Calculated properties

When tetragonal NbV3O4(AsO4)4 [#75] (temperature: 300) is calculated with r²SCAN+rVV10, the lattice thermal conductivity in its best direction at 300 K by the Boltzmann equation in r2SCAN is 8.88 W/(m K), the mean lattice thermal conductivity with one isotope of each element at 300 K by the Boltzmann equation in r2SCAN is 7.02 W/(m K), the share of the heat-carrying phonons' scattering that is by four-phonon collisions at 300 K by the Boltzmann equation in r2SCAN is 4.9 %, the free path beyond which half of the heat is carried at 300 K by the Boltzmann equation in r2SCAN is 48.5 nm, the lattice thermal conductivity along a at 300 K by the Boltzmann equation in r2SCAN is 8.88 W/(m K) and the lattice thermal conductivity along b at 300 K by the Boltzmann equation in r2SCAN is 8.88 W/(m K).
When D03 Cu3Al is calculated with r²SCAN, from the Fermi surface, the mean plasma frequency is 9.25 eV.
We ran Boltzmann equation in r²SCAN+U on hexagonal CsCoMn2O6 [#193] (temperature: 300) and found that its mean width of the phonons, as a share of their frequency, in r2SCAN+U at 300 K is 0.7 % and its share of the lattice thermal conductivity that is tunnelling between modes at 300 K by the Boltzmann equation in r2SCAN+U is 1.33 %.
We ran r²SCAN on the (001) surface of Ag2Ge2Sb2Se5S [P21] and found that its surface energy is 0.22 J/m2.
When the (011) surface plane of orthorhombic BaNi2P4 [#71] (spin-unpolarized) is calculated with r²SCAN, the surface energy is 0.88 J/m2.
When the (110) surface of Ag2CdGeS4 [Pmn21] is calculated with r²SCAN, the surface energy is 0.28 J/m2.
When the (31-1) surface plane of monoclinic AlWO4 [#12] is calculated with r²SCAN+U+rVV10, the surface energy is 1.79 J/m2.
When CuMn2AlTe4 [I-42m] is calculated with a learned potential, quasi-harmonic to first order, on a structure that the potential relaxed and DFT didn't, the mean linear thermal expansion at 300 K by a learned potential is 6.1 10⁻⁶/K, the mean linear thermal expansion from 300 to 1000 K by a learned potential is 6.5 10⁻⁶/K, the mean Grüneisen parameter at 300 K by a learned potential is 0.65, the thermal pressure coefficient at 300 K by a learned potential is 0.88 MPa/K, the thermal expansion along a at 300 K by a learned potential is 8.9 10⁻⁶/K and the thermal expansion along b at 300 K by a learned potential is 8.9 10⁻⁶/K.
When monoclinic BaLaThCu3Sb4 [#9] is calculated with r²SCAN+rVV10, the density is 8.05 g/cm³, the energy above competing phases is 28 meV/atom and the cohesive energy is 4.46 eV/atom.
We ran r²SCAN on Be2Al2O5 [C2221] and found that its density is 3.53 g/cm³, its energy above competing phases is 150 meV/atom and its cohesive energy is 6.25 eV/atom.
When trigonal TiTa10Nb3C7 [#156] is calculated with r²SCAN, the net magnetic moment is 0.00 μB/atom.
We ran r²SCAN on monoclinic mercury(I) tungstate (Hg2WO4) [#14] and found that its theoretical Kane energy of the transition across the least direct gap is 0.37 eV.